r2SCAN+rVV10 run on TlPdF6 [P-1] finished: magnetic moment per atom = 0.0 μB/atom
r²SCAN run on RbNpO3 [Pm-3m] finished: crystallographic density Dx = 7.69 g cm⁻³, signed distance to the hull of all other phases (positive above) = 53 meV/atom, cohesive energy per atom = 5.67 eV/atom, DOS(EF) = 0.11 per eV per atom
r2SCAN+rVV10 run on CaGeF6 [Fm-3m] finished: bulk modulus B0 = 68 GPa
r²SCAN run on Ho2Hg3Pb3 [Pmmm] finished: bulk modulus B0 = 61 GPa
r²SCAN run on BaInP [Pnma] finished: crystallographic density Dx = 5.14 g cm⁻³, signed distance to the hull of all other phases (positive above) = -15 meV/atom, cohesive energy per atom = 3.57 eV/atom, DOS(EF) = 0.06 per eV per atom
r²SCAN run on In2GeS [I-42d] finished: cell volume per atom = 28 Å³/atom
HSE06 run on Ba3MgSb2O9 [P63/mmc] finished: n-type Fermi surface complexity factor Nv*K* from HSE06 = 1, minimum eigenvalue of the electron effective mass tensor at the HSE06 level = 0.37 m_e, HSE06 electron effective mass along the heaviest direction = 0.42 m_e, smallest HSE06 direct gap between the first and second conduction bands near the band edge = 0.75 eV, assured n-type complexity factor calculated with the HSE06 hybrid functional = 1, assured electron DOS mass mde calculated with the HSE06 hybrid functional = 0.39 m_e
r²SCAN run on HfZrCuSi4 [Cmcm] finished: crystallographic density Dx = 6.71 g cm⁻³, signed distance to the hull of all other phases (positive above) = 7 meV/atom, cohesive energy per atom = 5.50 eV/atom, DOS(EF) = 0.25 per eV per atom